{"compound": "Tl2MnCl6", "space_group": "Fm-3m", "method": "DFT-PBEsol", "net magnetic moment μ [Bohr magnetons per atom]": 0.33}
{"compound": "FeCo4Pt5", "space_group": "No. 47", "method": "DFT-r2SCAN", "net magnetic moment μ [Bohr magnetons per atom]": 1.34}
{"compound": "Mn2FeGa", "system": "(110) film, about 8 Å thick", "method": "rMS-RPBEl", "net magnetic moment μ [Bohr magnetons per atom]": 1.20}
{"compound": "CoO (cobalt(II) oxide)", "space_group": "No. 186", "system": "(10-10) face, 4.7 Å slab", "method": "DFT-HSE06", "remark": "not the ground state", "net magnetic moment μ [Bohr magnetons per atom]": 1.50}
{"compound": "CoPd3", "space_group": "No. 123", "system": "(110) face, 5.7 Å slab", "method": "DFT-r2SCAN", "net magnetic moment μ [Bohr magnetons per atom]": 0.81}
{"compound": "TbGa2", "space_group": "P6/mmm", "method": "DFT-r2SCAN", "net magnetic moment μ [Bohr magnetons per atom]": 2.03}
{"compound": "Mn3FeB2C2", "space_group": "No. 6", "method": "DFT-HSE06", "net magnetic moment μ [Bohr magnetons per atom]": 1.64}
{"compound": "LaSn", "system": "(001)-oriented film, roughly 13 Å in thickness, outermost La sites occupied by Eu", "method": "DFT-HSE06", "net magnetic moment μ [Bohr magnetons per atom]": 1.29}
{"compound": "CrIr2Rh", "space_group": "No. 40", "system": "(100) face, 8.5 Å slab", "method": "DFT-PBEsol", "remark": "doubtful", "net magnetic moment μ [Bohr magnetons per atom]": 0.12}
{"compound": "ScFe4Si2", "space_group": "No. 136", "system": "(001) face, 9.3 Å slab", "method": "HISS", "net magnetic moment μ [Bohr magnetons per atom]": 1.57}
{"compound": "VSn2S5Se", "space_group": "Cm", "system": "sheet, 2 layers", "method": "vdW-DF", "net magnetic moment μ [Bohr magnetons per atom]": 0.11}
{"compound": "VMnRuCo", "space_group": "No. 216", "system": "(110) face, 8.2 Å slab", "method": "DFT-PBEsol", "remark": "doubtful", "net magnetic moment μ [Bohr magnetons per atom]": 0.93}
{"compound": "NiRe2O8 (nickel perrhenate)", "space_group": "No. 164", "system": "two-dimensional crystal, number of layers: 1", "method": "rMS-RPBEl", "net magnetic moment μ [Bohr magnetons per atom]": 0.18}
{"compound": "MnSnNi6", "space_group": "No. 225", "method": "PBEsol+SOC", "net magnetic moment μ [Bohr magnetons per atom]": 0.61}
{"compound": "Pt2Ni", "space_group": "No. 141", "system": "(001) face, 5.7 Å slab", "method": "r²SCAN+rVV10", "net magnetic moment μ [Bohr magnetons per atom]": 0.60}
{"compound": "Fe2PtB2", "space_group": "No. 127", "method": "WC", "net magnetic moment μ [Bohr magnetons per atom]": 0.83}
{"compound": "MnFe2PdNi2", "space_group": "No. 123", "system": "(110) face, 5.5 Å slab", "method": "DFT-HSE06", "net magnetic moment μ [Bohr magnetons per atom]": 2.06}
{"compound": "Mn3Ga2Al2", "system": "(100) film, about 8 Å thick (on the ordered crystal's own axes), with Sn for the outermost Al", "method": "DFT-PBEsol", "net magnetic moment μ [Bohr magnetons per atom]": 1.13}
{"compound": "FeCo3Pd2", "space_group": "P3m1", "system": "(11-20) surface, 3.9 Å film", "method": "DFT-r2SCAN", "net magnetic moment μ [Bohr magnetons per atom]": 1.66}
{"compound": "V2CoNi2Si4", "space_group": "No. 156", "method": "BLYP", "net magnetic moment μ [Bohr magnetons per atom]": 0.15}
{"compound": "FeCo4Ni4", "space_group": "No. 139", "system": "(001) face, 3.5 Å slab", "method": "DFT-r2SCAN", "net magnetic moment μ [Bohr magnetons per atom]": 1.62}
{"compound": "MnIr3", "space_group": "No. 221", "method": "WC", "net magnetic moment μ [Bohr magnetons per atom]": 0.51}
{"compound": "Cr8Co", "space_group": "No. 139", "method": "r²SCAN+rVV10", "net magnetic moment μ [Bohr magnetons per atom]": 0.36}
{"compound": "CrMn2C", "space_group": "No. 63", "system": "(110) face, 10.1 Å slab", "method": "DFT-r2SCAN", "remark": "doubtful", "net magnetic moment μ [Bohr magnetons per atom]": 0.90}
{"compound": "Mn3Si (trimanganese silicide)", "space_group": "No. 166", "method": "r²SCAN+rVV10", "net magnetic moment μ [Bohr magnetons per atom]": 1.81}
{"compound": "Fe8Si", "space_group": "No. 139", "method": "DFT-PBEsol", "remark": "doubtful", "net magnetic moment μ [Bohr magnetons per atom]": 0.17}
{"compound": "AuCrTe2", "space_group": "No. 166", "system": "(11-20) face, 7.9 Å slab", "method": "DFT-HSE06", "net magnetic moment μ [Bohr magnetons per atom]": 0.75}
{"compound": "SrFeB", "space_group": "No. 129", "method": "DFT-r2SCAN", "net magnetic moment μ [Bohr magnetons per atom]": 0.35}
{"compound": "Rb2MgMnF6", "space_group": "No. 123", "method": "DFT-r2SCAN", "remark": "not the ground state", "net magnetic moment μ [Bohr magnetons per atom]": 0.50}
{"compound": "NbFe4B2", "space_group": "No. 65", "system": "(100) face, 5.0 Å slab", "method": "DFT-PBEsol", "net magnetic moment μ [Bohr magnetons per atom]": 0.77}
{"compound": "Eu2O2S", "space_group": "No. 164", "method": "mBEEF", "net magnetic moment μ [Bohr magnetons per atom]": 2.40}
{"compound": "RuCo3", "space_group": "No. 187", "system": "(11-20) face, 5.1 Å slab", "method": "HISS", "net magnetic moment μ [Bohr magnetons per atom]": 1.93}